{"formula": "monoclinic ordered Si0.25Ge0.75C", "sg": "Pm", "xc": "GGA-PBEsol", "average DOS within approximately ±0.4 eV of the Fermi level [states/eV per atom]": 0.285, "Γ-point frequency of the computational cell's topmost phonon branch [cm-1]": 1274}
{"formula": "SrTaP2O8", "sg": "C2/m", "case": "-1% biaxial strain in the (001) plane", "xc": "WC", "average DOS within approximately ±0.4 eV of the Fermi level [states/eV per atom]": 0.406}
{"formula": "Pb4S7O", "sg": "P1", "xc": "GGA-PBEsol", "average DOS within approximately ±0.4 eV of the Fermi level [states/eV per atom]": 0.361}
{"formula": "Hf2Mo2SSe5Te2", "sg": "Pm", "xc": "rVV10", "average DOS within approximately ±0.4 eV of the Fermi level [states/eV per atom]": 0.615, "Mo4SSe5Te2–Hf4SSe5Te2 mixing energy (Pm endmembers as reference) [meV/atom]": 67.90}
{"formula": "monoclinic Pt2TaS3Te3", "sg": "Cm", "xc": "mBEEF", "average DOS within approximately ±0.4 eV of the Fermi level [states/eV per atom]": 0.424}
{"formula": "HT-TiPtGe", "sg": "Pnma", "xc": "BLYP", "average DOS within approximately ±0.4 eV of the Fermi level [states/eV per atom]": 0.487}
{"formula": "Sc6CuAuIn4", "sg": "I4/mmm", "case": "+3% biaxial strain in the (001) plane", "xc": "r2SCAN+D3(BJ)-ATM", "average DOS within approximately ±0.4 eV of the Fermi level [states/eV per atom]": 0.690, "strain energy Es [meV/atom]": 6.330, "avg. in-plane stress (+ = tension) [GPa]": 1.708}
{"formula": "orthorhombic BiTi4Hf4AsSb2", "sg": "Amm2", "xc": "HSE", "average DOS within approximately ±0.4 eV of the Fermi level [states/eV per atom]": 0.458}
{"formula": "tetragonal Zn2RhSc2La", "sg": "I4mm", "xc": "GGA-PBEsol", "average DOS within approximately ±0.4 eV of the Fermi level [states/eV per atom]": 0.833, "Γ-point frequency of the computational cell's topmost phonon branch [cm-1]": 242.3}
{"formula": "monoclinic Ga3CuIn2O6", "sg": "C2/m", "xc": "r2SCAN+SOC", "average DOS within approximately ±0.4 eV of the Fermi level [states/eV per atom]": 0.206}
{"formula": "tetragonal Pd3NiRu4Si4", "sg": "I-42m", "xc": "HSE", "average DOS within approximately ±0.4 eV of the Fermi level [states/eV per atom]": 0.369, "spin polarisation near the Fermi level [%]": -23.37, "largest atomic spin magnetic moment [μB]": 1.079}
{"formula": "monoclinic HgSbP", "sg": "Cm", "xc": "optB88-vdW", "average DOS within approximately ±0.4 eV of the Fermi level [states/eV per atom]": 0.171}
{"formula": "La6As2PSb3", "sg": "C2/m", "xc": "MS2", "average DOS within approximately ±0.4 eV of the Fermi level [states/eV per atom]": 0.181}
{"formula": "orthorhombic Ta4Ti2ZrHfGe4", "sg": "Amm2", "case": "at 16 GPa", "xc": "GGA-PBEsol", "average DOS within approximately ±0.4 eV of the Fermi level [states/eV per atom]": 0.513}
{"formula": "Ca2HfZrSb4", "sg": "P2/m", "xc": "MS-PBEl", "average DOS within approximately ±0.4 eV of the Fermi level [states/eV per atom]": 0.259}
{"formula": "AlB2-type NbB2", "xc": "r²SCAN", "average DOS within approximately ±0.4 eV of the Fermi level [states/eV per atom]": 0.330, "direction-averaged Drude plasma frequency [eV]": 8.648, "ωp (basal plane) [eV]": 8.518, "c-axis unscreened plasma energy [eV]": 8.903, "orientation-averaged ρλ product [10⁻¹⁶ Ω m²]": 6.026, "resistivity–mean free path product in the basal plane [10⁻¹⁶ Ω m²]": 6.137}
{"formula": "In4AsP3", "sg": "Pm-3m", "xc": "HSE", "average DOS within approximately ±0.4 eV of the Fermi level [states/eV per atom]": 0.366, "InP–InAs mixing energy (Fm-3m endmembers as reference) [meV/atom]": 10.68}
{"formula": "orthorhombic Zn2CuLaGe", "sg": "Fmm2", "xc": "HSE", "average DOS within approximately ±0.4 eV of the Fermi level [states/eV per atom]": 0.327}
{"formula": "hexagonal TiNbZrN3", "sg": "P6_322", "xc": "PBEsol+SOC", "average DOS within approximately ±0.4 eV of the Fermi level [states/eV per atom]": 0.549}
{"formula": "tetragonal In5AlNi2Co4", "sg": "I4/mmm", "xc": "LDA", "average DOS within approximately ±0.4 eV of the Fermi level [states/eV per atom]": 0.687}
{"formula": "monoclinic Pb2Hf", "sg": "P2_1/m", "xc": "OFR2", "average DOS within approximately ±0.4 eV of the Fermi level [states/eV per atom]": 0.443}
{"formula": "orthorhombic Co2CaSiGe", "sg": "Fmm2", "xc": "HSE", "average DOS within approximately ±0.4 eV of the Fermi level [states/eV per atom]": 0.225}
{"formula": "monoclinic AlCr4", "sg": "C2/m", "xc": "r2SCAN-L", "average DOS within approximately ±0.4 eV of the Fermi level [states/eV per atom]": 0.674}
{"formula": "monoclinic Ti6C5", "sg": "C2/m", "xc": "LAK", "average DOS within approximately ±0.4 eV of the Fermi level [states/eV per atom]": 0.267}